| formula | space group | system | functional | remark | result | expt. |
|---|---|---|---|---|---|---|
| Ru6Ge2Si | P-62m | - | HSE06 hybrid DFT | - | ΔHf -0.1 eV atom⁻¹ | - |
| germanium | - | - | DFT-LDA | - | bulk modulus B0 71 GPa | bulk modulus = 77.2 GPa |
| TiMoAlN | P63mc | W substituting for Mo, 1 in 8 | optB88-vdW | doubtful: it includes the strain energy of another functional's geometry | substitution energy 0.4 eV | - |
| Cu3PSe4 | Pmn2_1, no. 31 | substitutional B impurity at the Cu site (site 2 of 2), 16.7% B | HSE06 hybrid DFT | - | calculated energy gap between occupied and unoccupied states 0.808 eV | - |
| AlAgMg2Te4 | I-42m | Ti_Al defect, substitution level 1/5 | r2SCAN+rVV10 | - | net μ_spin per cell 1 Bohr magnetons; largest local spin magnetic moment μ_spin 0.968 Bohr magnetons | - |
| C40 CrSi2 | P6222 | Mo substituting for Cr, 1 in 9 | HSE06 hybrid DFT | - | substitution energy -1.1 eV | - |
| Ga4V2Ca | I4/mmm | (101) surface, d_slab = 4.0 Å | r2SCAN+SOC | doubtful: it includes the strain energy of another functional's geometry | specific surface energy 1.5 J/m2 | - |
| MgPtP | Pmc21 | O substituting for P (site 1 of 2), 1 in 8 | r2SCAN-L | - | density of states N(E) averaged over approximately EF ± 0.4 eV 0.280 states/eV per atom | - |